Compound; Space group; Theory; Compression modulus [GPa]
B₂AsSb; R3m, rhombohedral; DFT-PBEsol; 119
SrNa₂AsF; P4/mmm, tetragonal; DFT (LDA); 46
TaMo2Pt; P42/mmc; DFT-PBEsol; 272
PdPt₃Si₂; C222, orthorhombic; DFT (r2SCAN); 214
WTaTi₂C₄; P2/m, monoclinic; DFT-PBEsol; 316
In4P3As; P3m1; PBEsol+D3; 67
Zr2PSeS; P2/m; optPBE-vdW; 42
YNa₃O₃; Pm3̄m, cubic; PET-OMAD-S (machine-learned potential); 88